Q: What does DFT-r2SCAN give for Nb₁₆Sr₆NaCsO₃₂ (space group Pm, monoclinic)?
A: The ΔE_f is -2.80 eV atom⁻¹.